{"compound": "monoclinic Sr₂Pd₆Sb", "space_group": "#12", "method": "r²SCAN", "atomic volume [Å³/atom]": 20.1}
{"compound": "SmAlO3", "space_group": "R-3c", "system": "(01-15) surface", "method": "r²SCAN", "specific surface energy [J m⁻²]": 1.80}